When monoclinic CaCo4(TeO3)4Cl2 [C2/c, No. 15] is calculated with derived from the RPA on the spins' coupling (on r²SCAN+U's orbitals) (remark: too small to rank the orders), the energy gain of the best antiparallel spin arrangement over parallel alignment in the random phase approximation is 3.5 meV per magnetic atom.

When olivine-type LiMnAsO4 is calculated with derived from the RPA on the spins' coupling (on r²SCAN+U's orbitals), the energy gain of the best antiparallel spin arrangement over parallel alignment in the random phase approximation is 11 meV per magnetic atom.